First-principles data

FeCsO2 (space group Ima2)
functional: r²SCAN+U+rVV10
formation energy: -1.79 eV atom⁻¹

HoSbTe (space group P4/nmm)
functional: GGA-PBE
remark: 4f levels left out
calculated band-gap energy: 0.00 eV